| Crystal | Space group | System | Method | Result |
|---|---|---|---|---|
| YSc2In | Immm | - | DFT-r2SCAN | plasma energy 2.99 eV; Fermi-surface rms average of v_F 3.11 ×10⁵ m/s; ρλ 18.1 ×10⁻¹⁶ Ω m²; smallest principal plasma frequency 2.42 eV; Drude plasma energy (maximum over directions) 3.25 eV; ρ × λ (best axis) 15.2 ×10⁻¹⁶ Ω m² |
| Ca2Cu2Al | Immm, #71 | - | DFT-r2SCAN | hyperbolic spectral bandwidth Δ(ħω) 0.00 eV; mean ε2 over 800–2500 nm (interband only, no Drude term) 47 |
| TiCoIn | P-62m, #189 | - | DFT-r2SCAN | Re(ε) at 633 nm 3.7; absorptive part ε_2 of the complex permittivity for 633 nm light 30 |
| Fr2RbPdF6 | I4/mmm, #139 | - | DFT-r2SCAN | highest spin moment in any atom-centred sphere 0.61 μ_B |
| Pd2IrTe6 | P-31m, #162 | 193Ir Mössbauer parameters | r²SCAN+rVV10 | δ(Ir) relative to metallic Ir -0.64 mm/s |
| Sr2MgPt3Al4 | P-4m2 | - | DFT-r2SCAN | unscreened plasma energy of the conduction electrons 4.65 eV; smallest principal value of unscreened ħω_p 3.09 eV; lowest plasmon energy 13.84 eV; −Re(ε)/Im(ε) at a wavelength of 633 nm 1.0; solar absorptivity of the opaque material 31 %; light transmittance τ_v of a 10 nm layer 37 % |
| Sc4TiCo5 | P4/mmm, #123 | - | DFT-r2SCAN | magnetic moment 0.17 μB/atom |
| BaMg9Rh2 | I41/amd, #141 | - | DFT-r2SCAN | R at λ = 450 nm 64 %; R at λ = 550 nm 63 %; R at λ = 633 nm 66 %; R at λ = 650 nm 66 % |
| V3Si2 | P4/mbm, #127 | - | DFT-r2SCAN | normalized volume derivative of the magnetic moment, (V/M)(dM/dV) 8.13; K 180 GPa |
| ordered Cr2In0.5Al0.5C | P-6m2, #187 | - | DFT-r2SCAN | mean ε2 over 800–2500 nm (interband only, no Drude term) 32 |
| Ba2S3 | Cm, #8 | - | r²SCAN+rVV10 | average electron effective mass 0.68 m0 |
| La2Cu3SnGe4 | P-4m2, #115 | - | DFT-r2SCAN | 400–700 nm absorption cross section per volume of a sphere in water in the small-particle limit 13 μm²/μm³; 700–1350 nm absorption cross section per volume of a sphere in water in the small-particle limit 4.4 μm²/μm³ |